Relaxed structures from a DFT study of the gas-phase abstraction IrCl(CO)3 + SiH3 → Ir(CO)3 + SiH3Cl

They can include metastable forms and fragments. Learned potentials proposed many of the starting structures.

The reactants' complex (3 C, 1 Cl, 3 H, 1 Ir, 3 O and 1 Si atoms, doublet), relaxed in ωB97X-D3(BJ):
12
pbc="F F F"
Ir -0.354 0.729 0.358
C -2.167 0.308 -0.213
O -3.204 -0.032 -0.528
C 1.3 1.289 1.22
O 2.284 1.521 1.739
C 0.109 1.506 -1.297
O 0.402 1.943 -2.308
Cl -0.954 -0.184 2.431
Si 0.506 -1.422 -0.251
H 1.586 -1.82 0.686
H -0.58 -2.433 -0.209
H 1.071 -1.405 -1.629
